DFT results

Crystal  Space group  Theory  Remark  k (589 nm)
Hg3PbS2Se2  Cmm2  r2SCAN  doubtful: two programs disagree under PBEsol  0.972
Na2CdGeS4  Pmn21  HSE06  doubtful  0.000